| Compound | Case | Theory | Remark | Result |
|---|---|---|---|---|
| the reaction Al(CH3CH(CH2)CH3)Cl2* → Al(CH3CH(CH2)CH3)Cl* + Cl* on Al-terminated NiAl(100) | - | rev-vdW-DF2 | this method missed its lab check | energy barrier for the surface reaction from the adsorbed initial state 0.23 eV; Ea,app (from the gas-phase reactant) -2.48 eV |
| surface reaction H2O2(ads) → 2 OH(ads) on Ir(111) with PF3 preadsorbed at a coverage of 2.9 nm⁻² | 1.03 nm² surface supercell | optB88-vdW//rev-vdW-DF2 | the same calculation in rev-vdW-DF2 missed its lab check on clean surfaces' barriers | energy barrier for the surface reaction from the adsorbed initial state 0.03 eV; transition-state energy relative to the separately adsorbed products 2.36 eV; ΔΔE_TS (covered − clean, each vs. gas phase) -0.10 eV |
| reaction Rh(MeCp)* → Rh* + (MeCp)* on Rh(100) | - | RPBE//rev-vdW-DF2 | a ligand is bound by another atom than usual; an adsorbate's ring lies on the surface, and has nearly left its metal | energy barrier for the surface reaction from the adsorbed initial state 0.16 eV |
| the reaction Mo(CH2CHCHCH2)3* → Mo(CH2CHCHCH2)2(CH2CHCCH2)* + H* on Mo(110) | - | r²SCAN+rVV10//rev-vdW-DF2 | the same calculation in rev-vdW-DF2 missed its lab check; the barrier may be far too high, as the path may not begin at the reactant's lowest pose | energy barrier for the surface reaction from the adsorbed initial state 1.00 eV |
| Al(acac)(CH3)(a) → Al(acac)(a) + CH3(a) at Ru(10-11) | acac: acetylacetonate | r²SCAN+rVV10//rev-vdW-DF2 | the same calculation in rev-vdW-DF2 missed its lab check | energy barrier for the surface reaction from the adsorbed initial state 0.89 eV |
| surface reaction Al(CH3)2I* → Al(CH3)I* + CH3* on η2 CuAl(001) (Al/Cu termination, b < c < a setting) | - | r²SCAN+rVV10//rev-vdW-DF2 | the same calculation in rev-vdW-DF2 missed its lab check | energy barrier for the surface reaction from the adsorbed initial state 0.28 eV; Ea,app (from the gas-phase reactant) -1.62 eV |
| the reaction CH3CHCH2N(CH3)CH3* → CH3CHCHN(CH3)CH3* + H* on Al-terminated Ni2Al3(10-11) | - | optB88-vdW//rev-vdW-DF2 | the same calculation in rev-vdW-DF2 missed its lab check | energy barrier for the surface reaction from the adsorbed initial state 1.36 eV |
| SiH3N(CH3)2* → N(CH3)2* + SiH3* on Ni-precovered, Si-terminated NiSi2(111) (15.6 Ni/nm²) | 1.15 nm² surface supercell | RPBE//rev-vdW-DF2 | - | energy barrier for the surface reaction from the adsorbed initial state 1.14 eV; Ea,app (from the gas-phase reactant) 0.07 eV |
| adsorbed cyclo[CH(SiH3)CHCHCHCH] → adsorbed cyclopentadienyl + adsorbed SiH3 on NiSi(010), Ni/Si-terminated, axes b < a < c | - | rev-vdW-DF2 | this method missed its lab check | energy barrier for the surface reaction from the adsorbed initial state 1.34 eV; Ea,app (from the gas-phase reactant) -1.34 eV |
| surface step CH2CCHNCH* → CH2CCHN* + CH* on aluminum/copper-terminated θ-CuAl2(101) | - | rev-vdW-DF2 | this method missed its lab check; the surface itself rearranges | energy barrier for the surface reaction from the adsorbed initial state 1.23 eV |
| the reaction H2* → 2 H* on Si-terminated tetragonal WSi2(112) precovered with 9.6 H per nm² | 1.24 nm² cell | r²SCAN+rVV10//rev-vdW-DF2 | the same calculation in rev-vdW-DF2 missed its lab check on clean surfaces' barriers | energy barrier for the surface reaction from the adsorbed initial state 1.41 eV; Ea,app (from the gas-phase reactant) 1.34 eV; ΔΔE_TS (covered − clean, each vs. gas phase) 0.79 eV |
| Mo(PF3)6* dissociation to Mo(PF3)5* + PF3* on β-Mo2N(001) (Mo/N termination) | - | RPBE//rev-vdW-DF2 | a lower path, on which other bonds change too, may exist; only an estimate, as no saddle converged; further bonds break past the saddle; the reactant is unbound in this method, so this means little | energy barrier for the surface reaction from the adsorbed initial state 1.93 eV |
| dissociation of adsorbed CH2CHCH into CHCHCH* and H* on Ni-terminated δ-Ni2Si(100) (lattice parameters b < a < c) bearing 15.3 Si atoms per nm² | 1.05 nm² surface supercell | RPBE//rev-vdW-DF2 | the surface itself rearranges | energy barrier for the surface reaction from the adsorbed initial state 1.51 eV |
| SiI2CH3* → CH3* + SiI2* on the Mo/Si-terminated tetragonal MoSi2(110) surface | - | rev-vdW-DF2 | this method missed its lab check | energy barrier for the surface reaction from the adsorbed initial state 2.02 eV |
| Al(CH3)Br* splitting into AlBr* and CH3* on the (110) facet of D0₂₃-ZrAl3, Al-terminated | - | r²SCAN+rVV10//rev-vdW-DF2 | the same calculation in rev-vdW-DF2 missed its lab check | energy barrier for the surface reaction from the adsorbed initial state 0.43 eV |
| AlH2* → AlH* + H* on Al/Ru-terminated RuAl(110) | - | optB88-vdW//rev-vdW-DF2 | the same calculation in rev-vdW-DF2 missed its lab check | energy barrier for the surface reaction from the adsorbed initial state 0.07 eV |